Calculated properties

compound, symmetry, theory, calculated HOMO-LUMO gap [eV]
orthorhombic TlGaPAs, No. 25, rSCAN, 0.000